With MS1, we obtain for Ta3NbCo12 (No. 229) (remark: doubtful: it includes the strain energy of another functional's geometry) an alloy formation enthalpy from the Pm-3m parent compounds TaCo3 and NbCo3 of 0.483 meV per atom.